First-principles data

* α-cristobalite SiO2(101) with 4.9 single silanols per nm², C atom (in C4H12NSi; bonded to 3 H and Si; one of 2 alike) of the adsorbed product of the step O-H* + SiMe2(NMe2)2 → O-SiMe2(NMe2)* + HNMe2, coverage 0.61 per nm²: HSE06 ΔSCF on r2SCAN+rVV10 geometries (remark: its lab check passed, but had no case like this; the product may have lower forms) C 1s BE (vs. E_vac of the adsorbate-free surface, one-point calibration to experiment) 290.09 eV